First-principles data

Formula	Space group	Case	Method	Remark	Formation energy [eV]
calcium nickel zinc phosphide CaNiZnP2	I-4m2	neutral P vacancy, 25-atom supercell, referenced to the pure elements	r2SCAN	-	0.4
cadmium zinc oxide CdZn2O3	Cmc21	neutral O vacancy (site 2 of 3), 24-atom supercell, referenced to the pure elements	MACE-MPA-0+D3(BJ) (machine-learned potential)	-	3.5
HfWTi2O8	Cmm2	neutral O vacancy (site 3 of 4), 24-atom cell, from the pure elements	PBEsol	-	5.7
Mo2S3Se	P3m1	neutral Mo vacancy (next to 3 S and 3 Se), 24-atom supercell, referenced to the pure elements	PET-OMat-S+D3(BJ) (machine-learned potential)	-	5.5
strontium germanide SrGe2	P-3m1	neutral Sr self-interstitial, in the strontium-rich limit, using a cell of 27 atoms	PET-OMat-S (machine-learned potential)	-	3.1
γ-HMnO2	-	neutral H vacancy, 32-atom supercell, referenced to the pure elements	PBEsol	doubtful	1.1
Ga3AlP3As	R3m	neutral P vacancy (site 2 of 3), 32-atom cell, from the pure elements	LDA	doubtful: it includes the strain energy of another functional's geometry	3.2
NbWMoSi6	Fmm2	neutral O interstitial, 27-atom cell, from the pure elements	PBE	-	1.2
SiO2	I-4	neutral O vacancy (site 1 of 2), 36-atom cell, O-rich	RPBE	doubtful: it includes the strain energy of another functional's geometry	4.7
AuAg7	Pmm2	neutral Ag vacancy (site 1 of 7), 32-atom cell, Ag-rich	PBEsol	-	0.9
hafnium tin platinum selenide HfSnPtSe6	P3m1	neutral Hf vacancy, 36-atom supercell, referenced to the pure elements	PBE	doubtful: it includes the strain energy of another functional's geometry	6.5
TiSn3Se8	P-3m1	neutral Cu interstitial, 36-atom cell, from the pure elements	vdW-DF-cx	doubtful: it includes the strain energy of another functional's geometry	0.4
D022 Al3Ta	I4/mmm	neutral Ta-on-Al antisite (site 2 of 2), in the tantalum-rich limit, using a cell of 36 atoms	PET-OMat-S (machine-learned potential)	-	0.8
gallium aluminum nitride GaAl3N4	P3m1	neutral Al vacancy (site 1 of 3), 32-atom supercell, referenced to the pure elements	r2SCAN	doubtful: it includes the strain energy of another functional's geometry	9.4
Zn4Mg2Se3Te3	P3m1	neutral Se vacancy (site 2 of 3), 36-atom supercell, referenced to the pure elements	SevenNet-l3i5 (machine-learned potential)	-	3.0
C15b Laves phase SnCu4Mg	-	neutral Cu vacancy, 24-atom supercell, referenced to the pure elements	LDA	doubtful: it includes the strain energy of another functional's geometry	1.3